Task: estimate the PET-MAD, in a cluster expansion on structures that the potential relaxed and DFT didn't result for kawazulite (Bi2Te2Se) (pair: Se Te).
Answer: disordering temperature by a learned potential's cluster expansion 792 K, share of antisites at 1000 K by a learned potential's cluster expansion 34.6 % and ordering energy by a learned potential's cluster expansion 27 meV per atom

Task: estimate the PET-OMATPES, in a cluster expansion on structures that the potential relaxed and DFT didn't result for Ni3CdInS2 (space group R-3m, No. 166) (pair: Cd In).
Answer: disordering temperature by a learned potential's cluster expansion 460 K, temperature of full disorder by a learned potential's cluster expansion 2960 K, share of antisites at 1000 K by a learned potential's cluster expansion 35.1 % and ordering energy by a learned potential's cluster expansion 8 meV per atom

Task: estimate the PET-MAD, in a cluster expansion on structures that the potential relaxed and DFT didn't result for CaZn2Al2 (space group I4/mmm, No. 139) (pair: Al Zn).
Answer: disordering temperature by a learned potential's cluster expansion 1550 K, share of antisites at 1000 K by a learned potential's cluster expansion 8.5 % and ordering energy by a learned potential's cluster expansion 73 meV per atom

Q: What does PET-OMATPES, in a cluster expansion on structures that the potential relaxed and DFT didn't give for Ni2BeSi2 (space group P-3m1, No. 164) (pair: Be Si)?
A: The disordering temperature by a learned potential's cluster expansion is 1842 K, the share of antisites at 1000 K by a learned potential's cluster expansion is 1.2 % and the ordering energy by a learned potential's cluster expansion is 78 meV per atom.

Task: estimate the PET-MAD, in a cluster expansion on structures that the potential relaxed and DFT didn't result for Zr2TiSb (space group I-4, No. 82) (pair: Ti Zr).
Answer: disordering temperature by a learned potential's cluster expansion 294 K, temperature of full disorder by a learned potential's cluster expansion 2371 K, share of antisites at 1000 K by a learned potential's cluster expansion 51.6 % and ordering energy by a learned potential's cluster expansion 15 meV per atom

Q: What does PET-MAD, in a cluster expansion on structures that the potential relaxed and DFT didn't give for TiWTc2 (space group Fm-3m) (pair: Ti W)?
A: The disordering temperature by a learned potential's cluster expansion is 1100 K, the temperature of full disorder by a learned potential's cluster expansion is 1120 K, the share of antisites at 1000 K by a learned potential's cluster expansion is 10.4 % and the ordering energy by a learned potential's cluster expansion is 37 meV per atom.